crystal	space group	case	theory	remark	result
OSbSe	C2	freestanding sheet, 3-layer	rVV10	-	ionization potential 5.12 eV
PtSe8Sn2Zr	C2	freestanding sheet, 2-layer	DFT (r2SCAN)	-	electron affinity 5.03 eV
Ni3GeSe4	I-42m	neutral Se interstitial, 32-atom cell, from the pure elements	hybrid DFT (HSE06)	doubtful: it includes the strain energy of another functional's geometry	formation energy -0.95 eV
PtSrZn	P-6m2	-	DFT (r2SCAN)	-	density of states within about 0.2 eV of the Fermi level 0.345 states/eV per atom; mean Fermi velocity 7.445 10⁵ m/s
AgCeGe	-	(11-20)-oriented film, t ≈ 9 Å, outermost Ce atoms replaced with Nd	DFT-PBEsol	-	mean distance to the nearest neighbour 2.733 Å; height between the outermost atoms 6.897 Å; distance from a replaced site to the nearest atom of the rest of the film 3.038 Å
CaCuO2	Cmmm	(110) surface, 8.1 Å film	hybrid DFT (HSE06)	doubtful	work function 6.37 eV
Co2GeMn2Si	Pmn21	-	PET-OMat-S (machine-learned potential)	-	bulk modulus 157 GPa
bismuth pyrotitanate (110)	C2/m	16.7 Å thin film	r²SCAN+D3(BJ)	-	surface energy 0.72 J/m2
copper germanium sulphide	Imm2	P dopant on a S site (next to 3 Cu and 1 Ge), 1 out of 15	r²SCAN+D3(BJ)-ATM	doubtful: it includes the strain energy of another functional's geometry	substitution energy 1.16 eV
GeSi3Sn2	P21	-	mBEEF	doubtful: it includes the strain energy of another functional's geometry	energy of mixing from SiGe and SnSi in the P21 structure -9.931 meV/atom
Ge3Ti2Zn	-	(110)-oriented film, ca. 8 Å thick, in the ordered crystal's own setting, outermost Ti sites occupied by Hf	HISS	-	work function 4.07 eV
CuLa3S7Sn	P63	-	DFT-PBEsol	-	calculated widest gap near the Fermi level 1.725 eV; calculated gap between filled and empty levels 1.725 eV
indium orthophosphate	I-4	-	BEEF-vdW	doubtful: it includes the strain energy of another functional's geometry	formation energy -1.98 eV/atom
enargite-type copper selenophosphate	-	Sn dopant on a Se site (site 2 of 3), 1 out of 16	optB86b-vdW	-	calculated gap between filled and empty levels 0.000 eV
CuMg5Rh6	Immm	-	hybrid DFT (HSE06)	-	calculated band gap 0.00 eV
MnNb4Ta3 (110)	P4/mmm	9.1 Å thin film	DFT (r2SCAN)	-	mean distance to the nearest neighbour 2.665 Å; distance between the film's outermost nuclei 6.873 Å; shortest distance between two atoms 2.438 Å